Simulation summary

1. BN in F-43m, C on N's site next to Si on B's site, charge +1, spin 1/2, about C3v symmetry, nucleus: B with 3 N at 1.56 to 1.58 Å and 1 C at 1.57 Å, 1.57 Å from the atom with the most spin, mean of 3 alike: r²SCAN on HSE06 geometries (remark: probably depends on the cell's size; in a test radical the isotropic part was over 25% off the all-electron value) ¹¹B Fermi contact term A_iso -10.7 MHz, axial part b of the boron-11 hyperfine tensor (where A∥ = a + 2b) 1.46 MHz